First-principles data

compound & space group & method & osmium 5d occupation number per atom & occupied Os 5d band center relative to the Fermi level [eV] & oxygen 2p occupation number per atom & occupied O 2p band center relative to the Fermi level [eV] \\
\hline
monoclinic LiO₄Os & P2/c, #13 & r²SCAN & 4.9 & -6.69 & 4.7 & -4.61 \\